Computed values

clean TiN(100), reaction [C2H5O]* + MoF6 → F* + [C2H5O]MoF5 at a full inhibitor layer of ethanol (bound by EtOH → C2H5O* + ½ H2; 6.7 per nm²), 1.78 nm² cell, gas at 10 Pa
functional: transition-state theory on r2SCAN+rVV10
remark: not checked against measurements; each molecule is taken to wait as the bound ion; from a constrained structure, not a true saddle; the top may be a constrained point on the way into the layer; with estimated vibrations
log10 of the reactive sticking coefficient at 400 °C: -1.0

0.25 ML O(hcp)/Ru(0001) in the (2×2) phase, reaction MoO2Cl2 → MoO2Cl* + Cl* at a full inhibitor layer of aniline (bound by aniline → C6H6N* + ½ H2; 4.0 per nm²), less one molecule per cell,, 1.76 nm² cell, gas at 10 Pa
functional: transition-state theory on r2SCAN+rVV10
remark: not checked against measurements; an upper limit; with estimated vibrations
log10 of the reactive sticking coefficient at 400 °C: 0.0

a-SiO₂ with an OH site density of 4.1 sites/nm², reaction O-H* + Ru(acac)3 → O-Ru(acac)2* + Hacac (Ru(acac)3 = tris(acetylacetonato)ruthenium) at a full inhibitor layer of (dimethylamino)trimethylsilane (bound by SiMe3(NMe2) + H* → SiC3H9* + C2H7N; 2.8 per nm²), less one molecule per cell,, 1.45 nm² cell, gas at 10 Pa
functional: transition-state theory on HSE06-D3(BJ)//r2SCAN+rVV10
remark: not checked against measurements; from a constrained structure, not a true saddle; one patch of a glass that a learned potential made; the slab has a lower form; the top may be a constrained point on the way into the layer; with estimated vibrations
log10 of the reactive sticking coefficient at 250 °C: -19.1

bare Cu(111), reaction [C6H5O]* + HfCl4 → Cl* + [C6H5O]HfCl3 at a full inhibitor layer of phenol (bound by phenol → C6H5O* + ½ H2; 4.7 per nm²), less one molecule per cell,, 1.48 nm² cell, gas at 10 Pa
functional: transition-state theory on optB88-vdW//r2SCAN+rVV10
remark: not checked against measurements; no saddle was found; the products lie above the transition state; with estimated vibrations
log10 of the reactive sticking coefficient at 250 °C: 0.0

unpassivated a-HfO₂ slab without adsorbates, reaction [C4H9S]* + Hf(NMe2)4 → NMe2* + [C4H9S]Hf(NMe2)3 (Hf(NMe2)4 = tetrakis(dimethylamido)hafnium) at a full inhibitor layer of butanethiol (bound by BuSH → C4H9S* + H*; 0.8 per nm²), 1.19 nm² cell, gas at 10 Pa
functional: transition-state theory on optB88-vdW//r2SCAN+rVV10
remark: not checked against measurements; no saddle was found; one patch of a glass that a learned potential made; the products lie above the transition state; with estimated vibrations
log10 of the reactive sticking coefficient at 250 °C: -2.6

hydroxylated wurtzite ZnO(0001), with 5.6 bridging OH per nm², reaction [C6H6N]* + Hf(NMe2)4 → NMe2* + [C6H6N]Hf(NMe2)3 (Hf(NMe2)4 = tetrakis(dimethylamido)hafnium) at a full inhibitor layer of aniline (bound by aniline + OH* → C6H6N* + H2O; 4.9 per nm²), less one molecule per cell,, 1.44 nm² cell, gas at 10 Pa
functional: transition-state theory on HSE06-D3(BJ)//r2SCAN+rVV10
remark: not checked against measurements; a higher saddle may lie on the way; a surface atom is drawn up, over an unknown barrier; no saddle was found; the polar slab has an unscreened field; the products lie above the transition state; with estimated vibrations
log10 of the reactive sticking coefficient at 250 °C: -32.3

clean (110) surface of molybdenum, reaction [C4H11O3Si]H* + MoCl5 → [C4H11O3Si]MoCl4* + HCl at a full inhibitor layer of butyltrihydroxysilane (bound by Si(nBu)(OH)3 → SiC4H11O3* + ½ H2; 5.2 per nm²), 1.54 nm² cell, gas at 10 Pa
functional: transition-state theory on r2SCAN+rVV10
remark: not checked against measurements; an unconfirmed saddle; each molecule is taken to wait as the bound ion; the reference layer relaxed to a lower form; with estimated vibrations
log10 of the reactive sticking coefficient at 400 °C: -4.0

amorphous MoO3 with 4.1 OH per nm² (a model of molybdenum's native oxide), carrying the product of Ru(cymene)(chd) → Ru(cymene)* + chd, reaction Ru(cymene)* + H2 → Ru(H2)* + cymene, 1.46 nm² cell, gas at 10 Pa
functional: transition-state theory on optB88-vdW//r2SCAN+rVV10
remark: not checked against measurements; a lower path may exist; from a constrained structure, not a true saddle; one patch of a glass that a learned potential made; the precursor's own reaction is doubtful; with estimated vibrations
log10 of the reactive sticking coefficient at 250 °C: -11.2

amorphous RuO₂ film on Ru(0001) bearing 3.8 OH/nm² (model of the native oxide on Ru), reaction [C4H11O3P]* + Ru(tmm)(CO)3 → [C4H11O3P]Ru(tmm)(CO)2* + CO (Ru(tmm)(CO)3 = tricarbonyl(trimethylenemethane)ruthenium) at a full inhibitor layer of butylphosphonic acid (bound by BuPO3H2 + OH* → PC4H10O3* + H2O; 3.8 per nm²), less one molecule per cell,, 1.57 nm² cell, gas at 10 Pa
functional: transition-state theory on r2SCAN+rVV10
remark: not checked against measurements; an unconfirmed saddle; its electronic state is in doubt; one patch of a glass that a learned potential made; the reference layer relaxed to a lower form; with estimated vibrations
log10 of the reactive sticking coefficient at 250 °C: -17.0

bare W(110), reaction MoCl5 → MoCl4* + Cl* at a full inhibitor layer of (3-aminopropyl)triethoxysilane (bound by APTES → SiC7H18NO2* + C2H5O*; 1.3 per nm²), 1.48 nm² cell, gas at 10 Pa
functional: transition-state theory on r2SCAN+rVV10
remark: not checked against measurements; from a constrained structure, not a true saddle; the reference layer relaxed to a lower form; with estimated vibrations
log10 of the reactive sticking coefficient at 400 °C: 0.0

amorphous Si₃N₄ surface with 4.3 NH₂ nm⁻² and 4.3 NH nm⁻², reaction N-H* + SiHCl3 → N-SiHCl2* + HCl, 1.16 nm² cell, gas at 10 Pa
functional: transition-state theory on rev-vdW-DF2//r2SCAN+rVV10
remark: this method missed its lab check on sticking probabilities; a lower path may exist; an adduct forms first, over the path's highest saddle; its edge-sharing tetrahedra may be unusually reactive; one patch of a glass that a learned potential made; the slab has a lower form
log10 of the reactive sticking coefficient at 250 °C: -4.3

AlN(0001), with NH2 on three in four of the top Al atoms and NH3 on the rest, carrying the product of Ru(PhEt)(Et-chd) → Ru(PhEt)* + Et-chd, reaction Ru(PhEt)* + H2 → Ru(H2)* + PhEt (with the co-reactant's H-H bond parted), 1.00 nm² cell, gas at 10 Pa
functional: transition-state theory on optB88-vdW//r2SCAN+rVV10
remark: not checked against measurements; a higher saddle may lie on the way; a lower path may exist; the polar slab has an unscreened field; the precursor's own reaction is doubtful
log10 of the reactive sticking coefficient at 250 °C: -8.4

clean (110) surface of tantalum, reaction MoF6 → MoF4* + F* + F*, 1.23 nm² cell, gas at 10 Pa
functional: transition-state theory on rev-vdW-DF2//r2SCAN+rVV10
remark: this method missed its lab check on sticking probabilities; an upper limit; no saddle was found
log10 of the reactive sticking coefficient at 250 °C: 0.0

clean NiAl(110), reaction [C4H9S]* + MoCl5 → Cl* + [C4H9S]MoCl4 at a full inhibitor layer of butanethiol (bound by BuSH → C4H9S* + ½ H2; 6.5 per nm²), 0.92 nm² cell, gas at 10 Pa
functional: transition-state theory on optB88-vdW//r2SCAN+rVV10
remark: not checked against measurements; an inhibitor lifts off the surface, over an unknown barrier; from a constrained structure, not a true saddle; includes a rearrangement of the surface; the top is only an upper limit; the top may be a constrained point on the way into the layer; with estimated vibrations
log10 of the reactive sticking coefficient at 400 °C: -12.8

Si(100)-(2×1), with one H on each dimer atom, carrying the product of Si-H* + MoO2Cl2 → Si-MoO2Cl* + HCl (with one of its O inserted into a bond of the surface), reaction MoOCl(μ-O)* + H2 → MoHO(μ-O)* + HCl, 1.18 nm² cell, gas at 10 Pa
functional: transition-state theory on optB88-vdW//r2SCAN+rVV10
remark: not checked against measurements; a barrierless path may exist; a lower path may exist; a spin crossing wasn't calculated; a structure isn't fully relaxed; the precursor's own reaction is doubtful
log10 of the reactive sticking coefficient at 250 °C: -15.9

hydroxylated (1̄11) surface of monoclinic ZrO₂, with 4.5 bridging OH groups per nm², reaction O-H* + Zr(NMe2)4 → O-Zr(NMe2)3* + HNMe2 (Zr(NMe2)4 = tetrakis(dimethylamido)zirconium) at a full inhibitor layer of butanethiol (bound by BuSH + OH* → C4H9S* + H2O; 3.0 per nm²), 1.33 nm² cell, gas at 10 Pa
functional: transition-state theory on r2SCAN+rVV10
remark: not checked against measurements; an unconfirmed saddle; other bonds change too; the true top may be higher; with estimated vibrations
log10 of the reactive sticking coefficient at 250 °C: -3.1